Crystal, Space group, System, Functional, Remark, Result
Hf-Zr compound HfZr, P-6m2, "neutral Hf vacancy defect (Vac_{Hf}), biaxial ε∥ = +3% on (0001), 36 atoms/cell", TPSS, -, electronic DOS in a window of about ±0.4 eV centered on the Fermi energy 0.993 states/eV per atom
Hf-Pt-Bi compound Hf2Pt9Bi, P4/mmm, "neutral Hf vacancy defect (Vac_{Hf}), 24-atom supercell, referenced to the pure elements", DFT (PBEsol), -, formation enthalpy 4.8 eV
Ag-In-Sn compound Ag3In5Sn, Cm, "neutral Ag-on-In antisite (Ag_{In}) (site 3 of 5), 27-atom supercell, referenced to the pure elements", MACE-MPA-0 (machine-learned potential), -, formation enthalpy 0.1 eV
RhPdO2 delafossite, -, "neutral Rh-on-Pd antisite (Rh_{Pd}), calculated in a cell of 28 atoms", r2SCAN meta-GGA, -, electronic DOS in a window of about ±0.4 eV centered on the Fermi energy 0.274 states/eV per atom
Pb8Se3Te5, P-4m2, "Au-for-Pb substitution (Au_{Pb}) (site 1 of 4), 1 out of 16", r2SCAN meta-GGA, -, lattice parameter a 6.374 Å; c-axis length 12.80 Å; average distance from the impurity site to the 6 nearest atoms 3.132 Å; relative change in volume per atom -1.353 %
Co2Te2ClBr, Pmm2, "2D slab, layer number N = 1", DFT-LDA, -, cleavage energy Ecl 0.4 J/m2
In3As2Sb, P-3m1, -, mBEEF, -, electronic DOS in a window of about ±0.4 eV centered on the Fermi energy 0.470 states/eV per atom
Fe-Pt compound Fe2Pt3, Fdd2, "(010) surface, 9.7 Å slab", DFT (PBEsol), "doubtful: the cells may differ in a second way, such as a distortion that only some of them made, so their differences needn't come from the stated change", work function φ 4.7 eV